TaHf2NbGe4 [Pmmm] was studied in PBEsol, where its lattice parameter a equals 3.748 Å, its b-axis lattice constant equals 4.825 Å, its unit-cell edge length c equals 7.655 Å, its density equals 11.05 g/cm³, its mean nearest-neighbour (NN) spacing equals 2.662 Å and its min. Ge–1NN distance equals 2.644 Å.